First-principles data

LaPtSn in P-6m2; r²SCAN; lowest zone-center optical phonon frequency (negative if imaginary) 74.78 cm^-1
Ge₂STe in Cm, -1% (001) biaxial strain; GGA-PBEsol; lowest zone-center optical phonon frequency (negative if imaginary) 64.14 cm^-1; directionally averaged lattice thermal conductivity κ_L at room temperature 1.654 W/m·K; isotopically pure lattice thermal conductivity κ_pure at room temperature, averaged over x, y and z 1.667 W/m·K